First-principles data

[HSE06+D3(BJ)] PtHf4Se6Te4 (space group P3m1), neutral platinum antisite on the selenium site (site 4 of 6), 45-atom cell, μi = μi(pure element) (remark: doubtful: it includes the strain energy of another functional's geometry): formation energy = 2.30 eV
[DFT (PBEsol)] Mn-Ir-Al compound MnIr2Al4, (0001)-oriented film, ≈13-Å-thick layer, indices in the ordered crystal's lattice basis: work function = 4.20 eV
[PBEsol+D3(BJ)] GaAlSbP (space group Pm) (remark: doubtful: it includes the strain energy of another functional's geometry): formation energy = -0.18 eV/atom
[DFT (PBEsol)] Ti-Co-Cu compound Ti6Co5Cu (space group Immm), (001)-oriented surface, 18.8 Å thick layer: surface energy = 2.00 J/m2
[r2SCAN meta-GGA] La-Pt-Al compound La2PtAl3 (space group R-3m), neutral lanthanum-site vacancy, 24-atom supercell: mean outward shift of the defect site's first shell of neighbours = -0.022 Å, largest shift of a host atom = 0.231 Å
[DFT (PBEsol)] trirutile Ta2NiO6, chromium substitutional on nickel, 1 out of 4: lattice constant a = 4.726 Å, lattice constant c = 8.990 Å, mean distance from the doped site to its 6 nearest neighbours = 2.002 Å, change in volume per atom = -0.138 %
[r2SCAN meta-GGA] ordered ScAs0.5Sb0.5 (space group P6_3/mmc), tin substitutional on antimony, 1 out of 8: lattice constant a = 3.984 Å, lattice constant c = 13.40 Å, mean distance from the doped site to its 6 nearest neighbours = 2.970 Å, change in volume per atom = 0.039 %
[DD-r2SCANH] cesium yttrium indium bromide (CsYIn2Br6) (space group R3): computed widest gap near the Fermi level = 4.971 eV, computed gap between filled and empty levels = 4.971 eV
[SevenNet-0+D3(BJ) (machine-learned potential)] orthorhombic SnCd2O4, hydrogen substitutional on oxygen (4-fold site), 1 out of 16: substitution energy = 3.43 eV
[HISS] CaNi3CuB (space group P6/mmm): density of states within about 0.4 eV of the Fermi level = 0.223 states/eV per atom
[r2SCAN50] AlIn7As3Sb5 (space group P3m1), neutral antimony interstitial, 48-atom supercell (remark: doubtful): net spin moment of the cell = 0.500 μB, largest spin moment on one atom = 0.140 μB
[DFT (PBEsol)] MnYSiN (space group P4/nmm): lowest optical phonon at the zone centre (negative if imaginary) = 122.8 cm⁻¹